{"formula": "hexagonal YAlGa", "sg": "P-6m2, No. 187", "xc": "HSE", "theoretical VBM–CBM gap [eV]": 0.00}